Simulation summary

vdW-DF2 gives the (1 1 0) tetragonal Ir2CoPt surface [P4mm, No. 99] (thickness t = 5.7 Å) (remark: doubtful) a magnetization M of 0.29 Bohr magnetons per atom. N12-SX gives cubic BaSrSi [F-43m, No. 216] a calculated energy band gap of 0.50 eV. r2SCAN+SOC predicts that cubic CaPtP [P213, No. 198] has a D(E) averaged from about 0.4 eV below to about 0.4 eV above EF of 0.318 states/eV per atom. LAK gives a neutral Nb antisite on the W site (Nb_{W}) in hexagonal TiW2NbSe8 [P-6m2, No. 187] (36 atoms/cell) a D(E) averaged from about 0.4 eV below to about 0.4 eV above EF of 0.403 states/eV per atom. r2SCAN meta-GGA predicts that the (10-10) rhombohedral Pd5Sn surface [R32, No. 155] (thickness t = 8.3 Å) (remark: doubtful) has a D(E) averaged from about 0.2 eV below to about 0.2 eV above EF of 0.912 states/eV per atom. r2SCAN meta-GGA gives Pd2AuSe3 [P-3m1] a D(E) averaged from about 0.4 eV below to about 0.4 eV above EF of 0.329 states/eV per atom. DFT (PBEsol) gives a (110) surface slab of CrMnIrSi (approx. thickness 8 Å, Ti instead of the outermost Cr) (remark: doubtful) a work function φ of 4.43 eV. HISS gives the (10-10) surface of SrNi2Ge [R-3m] (9.4 Å film) a calculated energy band gap of 0.00 eV. HSEsol predicts that the (100) surface of GeO2 [Pna21] (5.2 Å film) (remark: doubtful: it includes the strain energy of another functional's geometry) has a surface energy per unit area of 0.64 J/m^2. HISS predicts that the (0 1 0) orthorhombic Ta11W surface [Cmmm, No. 65] (thickness t = 6.9 Å) (remark: doubtful: it includes the strain energy of another functional's geometry) has a surface energy per unit area of 2.87 J/m^2. vdW-DF-cx gives the (1 0 0) tetragonal CaAg4Zn2 surface [I4/mmm, No. 139] (thickness t = 10.4 Å) (remark: doubtful: it includes the strain energy of another functional's geometry) a surface energy per unit area of 1.44 J/m^2. PET-OMat-S (machine-learned potential) gives trigonal Co5IrPd6 [P3m1, No. 156] (middle pair) an energy of the pair relative to the two isolated defects of 0.013 eV.